DFT results

1. indium gallium arsenide InGa4As5 (Cm): MACE-MPA-0 (machine-learned potential) modulus of rigidity (Hill average) 27.90 GPa, Young's modulus E in the Hill approximation 72.23 GPa, Poisson's ratio (Voigt–Reuss–Hill average) 0.295, hardness (Vickers, empirical estimate) 4.212 GPa, longitudinal wave velocity of the polycrystalline aggregate 4.320 km s⁻¹, vt (polycrystal) 2.331 km s⁻¹
2. CsGeO6Br (P312), fixed CsGeO6I cell: r2SCAN meta-GGA modulus of rigidity (Hill average) 29.51 GPa, Young's modulus E in the Hill approximation 73.79 GPa, elastic constant C11 151.7 GPa, elastic constant C12 51.11 GPa, elastic constant C13 9.80 GPa, elastic constant C33 60.35 GPa
3. CrRu3 (Pm-3m): MACE-MPA-0 (machine-learned potential) modulus of rigidity (Hill average) 147.6 GPa, Young's modulus E in the Hill approximation 373.8 GPa, elastic constant C11 403.3 GPa, elastic constant C12 197.5 GPa, elastic constant C44 188.0 GPa, Poisson's ratio (Voigt–Reuss–Hill average) 0.266
4. BaSrCd2 (R3m): MACE-MPA-0 (machine-learned potential) modulus of rigidity (Hill average) 8.35 GPa, Young's modulus E in the Hill approximation 21.11 GPa, elastic constant C11 32.93 GPa, elastic constant C12 14.61 GPa, elastic constant C13 9.04 GPa, elastic constant C33 15.54 GPa